First-principles data

vacuum-separated Hf0.5Zr0.5O2 (101) slab containing 6 cation planes and constructed from the tetragonal structure (space group P42/nmc), indexed on a 3.6 × 3.6 × 5.2 Å cell, Hf and Zr in alternate planes, with 2 H2O taken up on each face, doped with 1 Ge for Hf per 45 Å² cell, dopants in the second cation layer at the face with the higher vacuum level before doping; one-shot HSE06 on r2SCAN+rVV10 orbitals and geometries (remark: not checked against measurements); energy of solution of germanium from rutile GeO2, forming monoclinic HfO2 -0.055 eV per Ge
bare Ta(110), ordered monolayer of the phosphonic acid C11H25O3P (R-PO(OH)2 → RPO3H* + ½ H2, R = undecyl), 4.35 molecules per nm², 1 per cell; BEEF-vdW on rev-vdW-DF2 geometries (remark: not checked against measurements); per-molecule reaction energy ΔEr (from the uncoated surface and gaseous reactant, ΔEr < 0 favorable) -3.48 eV; Φ_bare 5.01 eV
the reaction Rh(C2H4)2* → Rh(C2H4)* + C2H4* on Al/Rh-terminated RhAl(110) precovered with 4.0 Al(CH3) per nm², 1.01 nm² cell; optB88-vdW//rev-vdW-DF2 (remark: the same calculation in rev-vdW-DF2 missed its lab check on clean surfaces' barriers; the layer rearranges into a lower form than its reference); reverse activation energy relative to the separately adsorbed products 1.58 eV
zinc-blende GaAs (space group F-43m), Se on As's site next to a vacancy of Ga, charge 0, spin 1, about Cs symmetry, nucleus: Ga with 4 As at 2.44 to 2.47 Å, 2.44 Å from the atom with the most spin, mean of 2 alike; DD-PBE0 on HSE06 geometries (remark: the ground state is unsure; the isotropic part lacks core polarization); isotropic hf interaction constant a of ⁶⁹Ga -18.9 MHz; b(⁶⁹Ga) (axial hf term, A∥ = a + 2b) 2.03 MHz
reaction RhCp(CO)2* → Rh(CO)2* + (Cp)* on Rh(100); RPBE//rev-vdW-DF2; saddle-point energy with respect to the gaseous reactant -1.63 eV
RuAl (space group Pm-3m), Cu_Ru-N_i pair, CsCl structure type, 108-site supercell model, r = 2.18 Å, 2 common host neighbors, N next to 2 Al and 3 Ru; DFT-r2SCAN; shortest N-Al interatomic distance 1.82 angstrom
tetragonal SrTiO3 (space group I4/mcm), Os_Ti defect, M_tot = 0 μ_B at q = +4, M_tot = 1 μ_B at q = +3; HISS (remark: an unsure charge correction; depends on the cell's size; may include a distortion of the host itself; such barriers missed their lab check, and real ones can be far lower); Marcus activation energy for electron capture by the defect in charge state +4 1.69 eV; classical hole capture barrier at charge +3 from the configuration coordinate diagram 0.00 eV; Eb (Marcus), hole capture, q = +3 0.00 eV
ZnTe (space group F-43m, no. 216), K on the Zn site; DFT-HSE06 (remark: a charge may not be stable; not checked against measurements); PL FWHM (300 K, electron capture, initial charge 0) 0.41 eV
one Pt adatom on strained W(110) (εxx = εyy = +3%); DFT-PBEsol (remark: not checked against measurements); lowest hopping diffusion barrier 0.602 eV
wurtzite GaN (space group P63mc), As on N's site next to Be on Ga's site, charge 0, spin 1/2, about Cs symmetry, nucleus: N with 1 Be at 1.73 Å and 3 Ga at 1.94 to 1.98 Å, 3.02 Å from the atom with the most spin; r2SCAN on HSE06 geometries (remark: the sign means little, as η is near 1); ¹⁴N nuclear quadrupole coupling constant -0.89 MHz
SiO2 on the polar planes of GaN, O vacancy (charge +2; 1.3 Å into the amorphous SiO2 from the interface at the N face (000-1) of GaN; nearest its centre are O at 1.8 Å, Si at 2.1 Å and O at 2.2 Å) in a stack; PBEsol on HSE06 geometries (remark: atoms' shifts narrowly missed their lab check; one small model of the interface; includes a wider rearrangement of the stack); initial-state N 1s binding energy shift due to the defect, for a single atom 2.6 Å from the defect centre 0.99 eV; initial-state Si 2p binding energy shift due to the defect, for a single atom 2.7 Å from the defect centre 0.87 eV; initial-state N 1s BE shift due to the defect for the atom with the lower of 2 distinct values 2.7 Å from its center 0.96 eV; initial-state N 1s core-electron binding energy shift (ΔCEBE) induced by the defect on one atom lying 2.7 Å from its centre, the higher in value of 2 classes at that radius 1.08 eV; initial-state O 1s binding energy shift due to the defect, for a single atom 2.8 Å from the defect centre 1.37 eV; initial-state Ga 2p binding energy shift due to the defect, for a single atom 3.1 Å from the defect centre 1.01 eV
diamond cubic Si (space group Fd-3m), nearest-neighbor Ni_i–Al_Si pair, M_tot = 1 μ_B at q = 0, M_tot = 0 μ_B at q = -1; DFT-r2SCAN (remark: such values missed their lab check); PL FWHM (0 K, electron capture, initial charge 0) 0.06 eV; PL FWHM (0 K, hole capture, initial charge -1) 0.06 eV
CH2N(CH2)CH2* dissociating to CH2NCH2* + CH2* on Al/Cu-terminated η2 CuAl(001) in the b < c < a axis convention; harmonic transition-state theory on RPBE//rev-vdW-DF2 (remark: a much lower path may exist); log10 of the forward rate constant in s⁻¹ at 200 °C -4.0; log10 of the forward rate constant in s⁻¹ at 300 °C -1.0; log10 of the forward rate constant in s⁻¹ at 400 °C 1.1; lg(k_rev/s⁻¹) at 300 °C, site-normalised, unit coverages -6.9
wurtzite AlN with Ca on 8.33% of the cation sites and Ti on 8.33% of the cation sites, (0001) film at +3% biaxial strain, one quasi-random Al40Ca4Ti4N48 cell, uniform polarization reversal through the layered hexagonal structure; DFT (LDA) (remark: not checked against measurements); ferroelectric switching barrier 130.7 meV per formula unit; end-point energy difference of the switching path (final minus initial) at fixed dopant arrangement 14.4 meV per formula unit; c-axis spontaneous polarization, half the polarization change on switching 109.8 μC/cm2
amorphous In-Zn oxide (In:Zn = 5:1), In atom (bonded to 4 O at 2.03 to 2.14 Å), defect-free, quenched sample 5; LAK on r2SCAN geometries (remark: such values missed their lab check, which had only other elements; a learned potential made the glass); ¹¹⁵In nuclear quadrupole coupling constant (C_Q) 282 MHz
Sn at the symmetric tilt GB in hcp Ru with boundary plane (10-13) and tilt axis [1-210], solute concentration per unit boundary area: 1.5 nm⁻²; RPBE (remark: the same calculation in r2SCAN missed its lab check); segregation energy at the most stable site, relative to the most stable site in bulk Ru (negative = bound) -0.78 eV